Simulation summary

crystal  system  theory  remark  greatest force pulling the departing fragment back [eV/Å]  rise of the departing fragment at the greatest force [Å]
originally bare monoclinic HfO2(-111) to which HCl has been added at 0.8 per nm²  recoil ejection of HfCl from the surface, 22.91 eV recoil along the outward surface normal applied to HfCl as a unit, bridging ligands included, 6 Hf-O and 2 Cl-Hf surface bonds, Hf 1.82 Å beneath the topmost atom, 1.31 nm² supercell, T = 0 K, single MD trajectory, fragment taken as the kicked atoms with any ligands carried along, less any that detached  r²SCAN molecular dynamics  -  6.80  0.78
initially bare amorphous InGaZnO4, then modified (added HCl: 6.0 per nm²)  recoil ejection of GaCl from the surface, kick along the outward normal to the group GaCl as a whole with ligands that it shared with its neighbours, which has 4 Ga-O and 1 Cl-Zn bonds to the surface and whose Ga lies 3.52 Å below the highest atom, 1.16 nm² cell at 0 K, one trajectory after a recoil of 14.28 eV, the departing fragment being the kicked atoms with any ligands that hung on them, less any that have broken away  r²SCAN molecular dynamics  may be off, as the trajectory didn't conserve energy well; a learned potential made the glass  5.28  1.45
(111) surface of copper, initially bare, with 9.1 hydrogen atoms added per square nanometer  recoil ejection of CuH from the surface, outward-normal kick to the whole CuH group incl. shared ligands, 9 Cu-Cu, 1 Cu-H and 2 H-Cu bonds to the surface, Cu 0.93 Å below the highest atom, 0.66 nm² cell, 0 K, single trajectory at 5.359 eV recoil, departing fragment = kicked atoms plus ligands still attached, minus any that broke away  r²SCAN molecular dynamics  -  2.24  1.87